Simulation summary

r2SCAN with spin–orbit coupling run on YAg3Te3 (R-3), electrons (remark: The undoped crystal's own electrons and holes change the coefficient by 10 μV/K or more up to 10¹⁸ per cm³ at 900 K, and the second set's often at heavier doping and lower temperature too. Those values hang on the gap, and on giving electrons and holes the same relaxation time. r2SCAN usually makes a gap too narrow. HSE06 gives these bands a gap of 1.48 eV) finished: S at carrier concentration 1e+18 cm⁻³ and T = 600 K = -663 μV/K, S at carrier concentration 1e+19 cm⁻³ and T = 600 K = -466 μV/K, S at carrier concentration 1e+20 cm⁻³ and T = 600 K = -282 μV/K, S at carrier concentration 1e+21 cm⁻³ and T = 600 K = -120 μV/K
HSE06 with spin–orbit coupling run on chalcopyrite AgGaSe2 (I-42d), holes finished: S at carrier concentration 1e+18 cm⁻³ and T = 600 K = 579 μV/K, S at carrier concentration 1e+19 cm⁻³ and T = 600 K = 385 μV/K, S at carrier concentration 1e+20 cm⁻³ and T = 600 K = 214 μV/K, S at carrier concentration 1e+21 cm⁻³ and T = 600 K = 101 μV/K
HSE06 with spin–orbit coupling run on La2YSbO7 (Imma), holes finished: S at carrier concentration 1e+18 cm⁻³ and T = 600 K = 649 μV/K, S at carrier concentration 1e+19 cm⁻³ and T = 600 K = 451 μV/K, S at carrier concentration 1e+20 cm⁻³ and T = 600 K = 257 μV/K, S at carrier concentration 1e+21 cm⁻³ and T = 600 K = 87 μV/K
r2SCAN with spin–orbit coupling run on strontium hafnate (SrHfO3) (P4/mbm), conduction-band electrons finished: S at carrier concentration 1e+18 cm⁻³ and T = 600 K = -547 μV/K, S at carrier concentration 1e+19 cm⁻³ and T = 600 K = -352 μV/K, S at carrier concentration 1e+20 cm⁻³ and T = 600 K = -181 μV/K, S at carrier concentration 1e+21 cm⁻³ and T = 600 K = -66 μV/K
HSE06 with spin–orbit coupling run on Li2MgPb (Fm-3m), holes finished: S at carrier concentration 1e+18 cm⁻³ and T = 600 K = 3 μV/K, S at carrier concentration 1e+19 cm⁻³ and T = 600 K = 3 μV/K, S at carrier concentration 1e+20 cm⁻³ and T = 600 K = 3 μV/K, S at carrier concentration 1e+21 cm⁻³ and T = 600 K = 3 μV/K
HSE06 with spin–orbit coupling run on SrLa2Se4 (I-42d), holes finished: S at carrier concentration 1e+18 cm⁻³ and T = 600 K = 626 μV/K, S at carrier concentration 1e+19 cm⁻³ and T = 600 K = 429 μV/K, S at carrier concentration 1e+20 cm⁻³ and T = 600 K = 246 μV/K, S at carrier concentration 1e+21 cm⁻³ and T = 600 K = 108 μV/K
HSE06 with spin–orbit coupling run on rubidium hexachlorostannate (Rb2SnCl6) (Fm-3m), conduction-band electrons finished: S at carrier concentration 1e+18 cm⁻³ and T = 600 K = -487 μV/K, S at carrier concentration 1e+19 cm⁻³ and T = 600 K = -292 μV/K, S at carrier concentration 1e+20 cm⁻³ and T = 600 K = -120 μV/K
r2SCAN with spin–orbit coupling run on calcite-type ScBO3 (R-3c), holes finished: S at carrier concentration 1e+18 cm⁻³ and T = 600 K = 853 μV/K, S at carrier concentration 1e+19 cm⁻³ and T = 600 K = 655 μV/K, S at carrier concentration 1e+20 cm⁻³ and T = 600 K = 457 μV/K, S at carrier concentration 1e+21 cm⁻³ and T = 600 K = 261 μV/K
r2SCAN with spin–orbit coupling run on K4UO5 (P-1), holes (remark: The holes are so heavy that they may hop rather than move in bands, which the calculation assumes) finished: S at carrier concentration 1e+18 cm⁻³ and T = 600 K = 806 μV/K, S at carrier concentration 1e+19 cm⁻³ and T = 600 K = 608 μV/K, S at carrier concentration 1e+20 cm⁻³ and T = 600 K = 409 μV/K, S at carrier concentration 1e+21 cm⁻³ and T = 600 K = 208 μV/K
r2SCAN with spin–orbit coupling run on hafnium molybdate (HfMo2O8) (P-3m1), holes finished: S at carrier concentration 1e+18 cm⁻³ and T = 600 K = 852 μV/K, S at carrier concentration 1e+19 cm⁻³ and T = 600 K = 653 μV/K, S at carrier concentration 1e+20 cm⁻³ and T = 600 K = 455 μV/K, S at carrier concentration 1e+21 cm⁻³ and T = 600 K = 259 μV/K
HSE06 with spin–orbit coupling run on ZnTa2O6 (Imm2), holes finished: S at carrier concentration 1e+18 cm⁻³ and T = 600 K = 727 μV/K, S at carrier concentration 1e+19 cm⁻³ and T = 600 K = 529 μV/K, S at carrier concentration 1e+20 cm⁻³ and T = 600 K = 332 μV/K, S at carrier concentration 1e+21 cm⁻³ and T = 600 K = 145 μV/K
r2SCAN with spin–orbit coupling run on Ba2P7Cl (P21/m), holes finished: S at carrier concentration 1e+18 cm⁻³ and T = 600 K = 639 μV/K, S at carrier concentration 1e+19 cm⁻³ and T = 600 K = 441 μV/K, S at carrier concentration 1e+20 cm⁻³ and T = 600 K = 248 μV/K, S at carrier concentration 1e+21 cm⁻³ and T = 600 K = 74 μV/K
r2SCAN with spin–orbit coupling run on Tl2TiF6 (P-3m1), conduction-band electrons (remark: The electrons are so heavy that they may hop rather than move in bands, which the calculation assumes) finished: S at carrier concentration 1e+18 cm⁻³ and T = 600 K = -895 μV/K, S at carrier concentration 1e+19 cm⁻³ and T = 600 K = -696 μV/K, S at carrier concentration 1e+20 cm⁻³ and T = 600 K = -498 μV/K, S at carrier concentration 1e+21 cm⁻³ and T = 600 K = -299 μV/K
r2SCAN with spin–orbit coupling run on Ba2ZnSbN (P21/m), electrons (remark: The undoped crystal's own electrons and holes change the coefficient by 10 μV/K or more up to 10¹⁸ per cm³ at 600 K and up to 10¹⁹ at 900 K, and the second set's often at heavier doping and lower temperature too. Those values, of which some even have their sign reversed, hang on the gap, and on giving electrons and holes the same relaxation time. r2SCAN usually makes a gap too narrow. HSE06 gives these bands a gap of 0.96 eV) finished: S at carrier concentration 1e+18 cm⁻³ and T = 600 K = -439 μV/K, S at carrier concentration 1e+19 cm⁻³ and T = 600 K = -459 μV/K, S at carrier concentration 1e+20 cm⁻³ and T = 600 K = -265 μV/K, S at carrier concentration 1e+21 cm⁻³ and T = 600 K = -94 μV/K
HSE06 with spin–orbit coupling run on Ge2TeS (P21/m), holes finished: S at carrier concentration 1e+18 cm⁻³ and T = 600 K = 600 μV/K, S at carrier concentration 1e+19 cm⁻³ and T = 600 K = 408 μV/K, S at carrier concentration 1e+20 cm⁻³ and T = 600 K = 245 μV/K, S at carrier concentration 1e+21 cm⁻³ and T = 600 K = 95 μV/K
r2SCAN with spin–orbit coupling run on indium(III) oxide (In2O3) (Pnma), conduction-band electrons (remark: The undoped crystal's own electrons and holes change the coefficient by 10 μV/K or more up to 10¹⁸ per cm³ at 900 K, and the second set's often at heavier doping and lower temperature too. Those values hang on the gap, and on giving electrons and holes the same relaxation time. r2SCAN usually makes a gap too narrow. HSE06 gives these bands a gap of 1.68 eV) finished: S at carrier concentration 1e+18 cm⁻³ and T = 600 K = -340 μV/K, S at carrier concentration 1e+19 cm⁻³ and T = 600 K = -160 μV/K, S at carrier concentration 1e+20 cm⁻³ and T = 600 K = -49 μV/K